- clean TiN(100), RuO4 adsorbed on a full inhibitor layer of butanal (bound by butanal → C4H7O* + ½ H2; 5.6 per nm²), less one molecule per cell,, 1.78 nm² cell: r2SCAN+rVV10 (remark: not checked against measurements) adsorption energy for molecular (undissociated) adsorption, negative if favourable -2.87 eV